First-principles data

[Meep, on r2SCAN with the gap of HSE06] PMW (space group Pa-3): polarization contrast ratio of the wire grid at a wavelength of 193 nm = 31.6 dB, WGP transmittance T at λ = 193 nm = 27 %
[r2SCAN+rVV10] Hg2Ta3Se6 (space group P3m1): shear modulus = 17 GPa, modulus of elasticity in tension = 46 GPa
[r2SCAN] Cu2ZnSiSe2S2 (space group C2): shear modulus = 35 GPa, modulus of elasticity in tension = 91 GPa
[r2SCAN] Ti2V2C3(010) (space group Cmmm): γ_surf = 2.35 J/m2
[r2SCAN, of the electrons alone, at long wavelengths] Sr3LaP3 (space group R3c): optical birefringence = 0.063, optical refractive index = 2.929
[derived from AMSET without the carriers' screening of phonons (r2SCAN's bands fitted to HSE06's, with spin-orbit coupling), and from the phonons' Boltzmann equation (r2SCAN)] Ba2AuP (space group Fm-3m), temperature: 300: maximum n-type thermoelectric figure of merit at 600 K (κL scaled from 300 K) = 1.91
[r2SCAN] K6Mg3As4S12(111) (space group P-43m): γ_surf = 0.18 J/m2
[r2SCAN] K3LiGeO4 (space group Pbca): magnetic moment = 0.00 μ_B/atom